DFT results

## orthorhombic scandium tin antimonide (Sc5Sn2Sb2) (Cmce), 119Sn Mössbauer spectrum
DFT (r2SCAN) results
Sn Mössbauer isomer shift with respect to CaSnO3 or SnO2: 1.80 mm/s
quadrupole splitting ΔE_Q of Sn: -0.84 mm/s
V_zz(Sn): 10.2 ×10²¹ V/m²
Sn-site field-gradient asymmetry parameter: 0.03

## orthorhombic Mg-Ga-Sn compound Mg3GaSn2 (Cmmm), 119Sn Mössbauer spectrum
DFT (r2SCAN) results
Sn Mössbauer isomer shift with respect to CaSnO3 or SnO2: 2.33 mm/s
quadrupole splitting ΔE_Q of Sn: -0.95 mm/s
V_zz(Sn): 11.4 ×10²¹ V/m²
Sn-site field-gradient asymmetry parameter: 0.10

## orthorhombic SnSr2S3F2 (Pnma), 119Sn Mössbauer spectrum
DFT (r2SCAN) results
Sn Mössbauer isomer shift with respect to CaSnO3 or SnO2: 1.36 mm/s
quadrupole splitting ΔE_Q of Sn: 1.51 mm/s
V_zz(Sn): -17.9 ×10²¹ V/m²
Sn-site field-gradient asymmetry parameter: 0.30

## orthorhombic La-Pd-Sn compound La3Pd4Sn4 (Immm), 119Sn Mössbauer spectrum
DFT (r2SCAN) results
Sn Mössbauer isomer shift with respect to CaSnO3 or SnO2: 1.87 mm/s
quadrupole splitting ΔE_Q of Sn: -0.66 mm/s
V_zz(Sn): 7.79 ×10²¹ V/m²
Sn-site field-gradient asymmetry parameter: 0.37

## hexagonal scandium titanium tin carbide (ScTiSnC) (P63mc), 119Sn Mössbauer spectrum
DFT (r2SCAN) results
Sn Mössbauer isomer shift with respect to CaSnO3 or SnO2: 2.14 mm/s
quadrupole splitting ΔE_Q of Sn: 2.75 mm/s
V_zz(Sn): -33.1 ×10²¹ V/m²
Sn-site field-gradient asymmetry parameter: 0.00

## orthorhombic copper tin sulfide (Cu2SnS3) (Cmc21), 119Sn Mössbauer spectrum
DFT (r2SCAN) results
Sn Mössbauer isomer shift with respect to CaSnO3 or SnO2: 1.77 mm/s
quadrupole splitting ΔE_Q of Sn: 1.03 mm/s
V_zz(Sn): -11.5 ×10²¹ V/m²
Sn-site field-gradient asymmetry parameter: 0.72

## Sc13Sn2 (P-1), 119Sn Mössbauer spectrum
DFT (r2SCAN) results
Sn Mössbauer isomer shift with respect to CaSnO3 or SnO2: 1.75 mm/s
quadrupole splitting ΔE_Q of Sn: 0.35 mm/s
V_zz(Sn): -4.03 ×10²¹ V/m²
Sn-site field-gradient asymmetry parameter: 0.46

## Sr2Sn(Se4)(OH)6·6H2O (P-1), 119Sn Mössbauer spectrum
r2SCAN+rVV10 results
Sn Mössbauer isomer shift with respect to CaSnO3 or SnO2: 0.06 mm/s
quadrupole splitting ΔE_Q of Sn: 0.29 mm/s
V_zz(Sn): -3.19 ×10²¹ V/m²
Sn-site field-gradient asymmetry parameter: 0.75

## monoclinic BaSnAs2O8 (C2/m), 119Sn Mössbauer spectrum
DFT (r2SCAN) results
Sn Mössbauer isomer shift with respect to CaSnO3 or SnO2: -0.07 mm/s
quadrupole splitting ΔE_Q of Sn: 0.39 mm/s
V_zz(Sn): -4.69 ×10²¹ V/m²
Sn-site field-gradient asymmetry parameter: 0.11

## SrPd4CuSn2 (R-3m), 119Sn Mössbauer spectrum
DFT (r2SCAN) results
Sn Mössbauer isomer shift with respect to CaSnO3 or SnO2: 1.62 mm/s
quadrupole splitting ΔE_Q of Sn: -0.73 mm/s
V_zz(Sn): 8.82 ×10²¹ V/m²
Sn-site field-gradient asymmetry parameter: 0.00

## SnAsTe3 (R3m), 119Sn Mössbauer spectrum
r2SCAN+rVV10 results
Sn Mössbauer isomer shift with respect to CaSnO3 or SnO2: 2.64 mm/s
quadrupole splitting ΔE_Q of Sn: -0.07 mm/s
V_zz(Sn): 0.79 ×10²¹ V/m²
Sn-site field-gradient asymmetry parameter: 0.00

## triclinic magnesium tin fluoride (MgSnF4) (P-1), 119Sn Mössbauer spectrum
DFT (r2SCAN) results
Sn Mössbauer isomer shift with respect to CaSnO3 or SnO2: 3.82 mm/s
quadrupole splitting ΔE_Q of Sn: 1.63 mm/s
V_zz(Sn): -19.5 ×10²¹ V/m²
Sn-site field-gradient asymmetry parameter: 0.23

## BaAg2SnTeS3 (P1), 119Sn Mössbauer spectrum
r2SCAN+rVV10 results
Sn Mössbauer isomer shift with respect to CaSnO3 or SnO2: 1.48 mm/s
quadrupole splitting ΔE_Q of Sn: -0.21 mm/s
V_zz(Sn): 2.34 ×10²¹ V/m²
Sn-site field-gradient asymmetry parameter: 0.67

## monoclinic In-Ga-Sn compound In5Ga6Sn (C2/m), 119Sn Mössbauer spectrum
DFT (r2SCAN) results
Sn Mössbauer isomer shift with respect to CaSnO3 or SnO2: 2.70 mm/s
quadrupole splitting ΔE_Q of Sn: -0.48 mm/s
V_zz(Sn): 5.75 ×10²¹ V/m²
Sn-site field-gradient asymmetry parameter: 0.18

## cubic Hf-Ir-Cu-Sn compound HfIrCuSn (F-43m), 119Sn Mössbauer spectrum
DFT (r2SCAN) results
Sn Mössbauer isomer shift with respect to CaSnO3 or SnO2: 1.14 mm/s
quadrupole splitting ΔE_Q of Sn: 0.00 mm/s

## orthorhombic La-In-Ga-Sn compound LaInGaSn (Pmmm), 119Sn Mössbauer spectrum
DFT (r2SCAN) results
Sn Mössbauer isomer shift with respect to CaSnO3 or SnO2: 2.28 mm/s
quadrupole splitting ΔE_Q of Sn: -1.44 mm/s
V_zz(Sn): 17.4 ×10²¹ V/m²
Sn-site field-gradient asymmetry parameter: 0.05

## monoclinic SnMnSbO6 (C2/c), 119Sn Mössbauer spectrum
DFT (r2SCAN) results
Sn Mössbauer isomer shift with respect to CaSnO3 or SnO2: 0.20 mm/s
quadrupole splitting ΔE_Q of Sn: 1.15 mm/s
V_zz(Sn): -12.9 ×10²¹ V/m²
Sn-site field-gradient asymmetry parameter: 0.67

## hexagonal Mg-Ni-Sn compound Mg2Ni3Sn3 (P63/mcm), 119Sn Mössbauer spectrum
DFT (r2SCAN) results
Sn Mössbauer isomer shift with respect to CaSnO3 or SnO2: 1.96 mm/s
quadrupole splitting ΔE_Q of Sn: -1.60 mm/s
V_zz(Sn): 17.4 ×10²¹ V/m²
Sn-site field-gradient asymmetry parameter: 0.84

## hexagonal Zr-Ru-Sn compound ZrRuSn (P-62m), 119Sn Mössbauer spectrum
DFT (r2SCAN) results
Sn Mössbauer isomer shift with respect to CaSnO3 or SnO2: 1.54 mm/s
quadrupole splitting ΔE_Q of Sn: -1.36 mm/s
V_zz(Sn): 16.3 ×10²¹ V/m²
Sn-site field-gradient asymmetry parameter: 0.13

## orthorhombic Au-Ga-Sn compound Au4GaSn (Cmc21), 119Sn Mössbauer spectrum
DFT (r2SCAN) results
Sn Mössbauer isomer shift with respect to CaSnO3 or SnO2: 2.56 mm/s
quadrupole splitting ΔE_Q of Sn: 0.62 mm/s
V_zz(Sn): -7.40 ×10²¹ V/m²
Sn-site field-gradient asymmetry parameter: 0.31

## cubic Ir-Cu-Sn compound Ir2CuSn (Fm-3m), 119Sn Mössbauer spectrum
DFT (r2SCAN) results
Sn Mössbauer isomer shift with respect to CaSnO3 or SnO2: 1.03 mm/s
quadrupole splitting ΔE_Q of Sn: 0.00 mm/s

## monoclinic rubidium lanthanum tin selenide (RbLaSnSe3) (P21/m), 119Sn Mössbauer spectrum
r2SCAN+rVV10 results
Sn Mössbauer isomer shift with respect to CaSnO3 or SnO2: 2.86 mm/s
quadrupole splitting ΔE_Q of Sn: 0.95 mm/s
V_zz(Sn): -11.4 ×10²¹ V/m²
Sn-site field-gradient asymmetry parameter: 0.11

## triclinic SrMgSnP2O8 (P-1), 119Sn Mössbauer spectrum
DFT (r2SCAN) results
Sn Mössbauer isomer shift with respect to CaSnO3 or SnO2: 3.14 mm/s
quadrupole splitting ΔE_Q of Sn: 2.09 mm/s
V_zz(Sn): -25.1 ×10²¹ V/m²
Sn-site field-gradient asymmetry parameter: 0.18

## monoclinic SnZnAsP (Cc), 119Sn Mössbauer spectrum
DFT (r2SCAN) results
Sn Mössbauer isomer shift with respect to CaSnO3 or SnO2: 1.73 mm/s
quadrupole splitting ΔE_Q of Sn: -0.04 mm/s
V_zz(Sn): 0.47 ×10²¹ V/m²
Sn-site field-gradient asymmetry parameter: 0.30

## rhombohedral titanium tin telluride (TiSnTe2) (R-3m), 119Sn Mössbauer spectrum
r2SCAN+rVV10 results
Sn Mössbauer isomer shift with respect to CaSnO3 or SnO2: 3.18 mm/s
quadrupole splitting ΔE_Q of Sn: -0.98 mm/s
V_zz(Sn): 11.8 ×10²¹ V/m²
Sn-site field-gradient asymmetry parameter: 0.00

## hexagonal strontium zinc tin silicide (Sr2Zn2SnSi) (P-6m2), 119Sn Mössbauer spectrum
DFT (r2SCAN) results
Sn Mössbauer isomer shift with respect to CaSnO3 or SnO2: 1.74 mm/s
quadrupole splitting ΔE_Q of Sn: -0.02 mm/s

## monoclinic yttrium indium tin telluride (Y2In3SnTe6) (C2/m), 119Sn Mössbauer spectrum
r2SCAN+rVV10 results
Sn Mössbauer isomer shift with respect to CaSnO3 or SnO2: 3.46 mm/s
quadrupole splitting ΔE_Q of Sn: -0.23 mm/s
V_zz(Sn): 2.69 ×10²¹ V/m²
Sn-site field-gradient asymmetry parameter: 0.56

## Y2GaSnGe (Pmmn), 119Sn Mössbauer spectrum
DFT (r2SCAN) results
Sn Mössbauer isomer shift with respect to CaSnO3 or SnO2: 1.99 mm/s
quadrupole splitting ΔE_Q of Sn: 1.82 mm/s
V_zz(Sn): -20.1 ×10²¹ V/m²
Sn-site field-gradient asymmetry parameter: 0.74

## orthorhombic lanthanum tin oxide (La2SnO5) (Pnma), 119Sn Mössbauer spectrum
DFT (r2SCAN) results
Sn Mössbauer isomer shift with respect to CaSnO3 or SnO2: 0.20 mm/s
quadrupole splitting ΔE_Q of Sn: 0.62 mm/s
V_zz(Sn): -6.60 ×10²¹ V/m²
Sn-site field-gradient asymmetry parameter: 0.94

## Sc3IrIn3Sn2 (P-62m), 119Sn Mössbauer spectrum
DFT (r2SCAN) results
Sn Mössbauer isomer shift with respect to CaSnO3 or SnO2: 1.74 mm/s
quadrupole splitting ΔE_Q of Sn: 0.89 mm/s
V_zz(Sn): -10.7 ×10²¹ V/m²
Sn-site field-gradient asymmetry parameter: 0.00

## NpSn2F8 (C2/m), 119Sn Mössbauer spectrum
r2SCAN+rVV10 results
Sn Mössbauer isomer shift with respect to CaSnO3 or SnO2: 4.30 mm/s
quadrupole splitting ΔE_Q of Sn: 1.49 mm/s
V_zz(Sn): -17.6 ×10²¹ V/m²
Sn-site field-gradient asymmetry parameter: 0.38

## monoclinic SnGeF6 (C2/c), 119Sn Mössbauer spectrum
DFT (r2SCAN) results
Sn Mössbauer isomer shift with respect to CaSnO3 or SnO2: 4.27 mm/s
quadrupole splitting ΔE_Q of Sn: 0.83 mm/s
V_zz(Sn): -10.0 ×10²¹ V/m²
Sn-site field-gradient asymmetry parameter: 0.12